r2SCAN meta-GGA gives SrCa2Pt [#62] a formation energy per atom of -0.59 eV atom⁻¹.
r2SCAN+rVV10 gives brannerite-type ZnV2O6 a formation energy per atom of -2.37 eV atom⁻¹.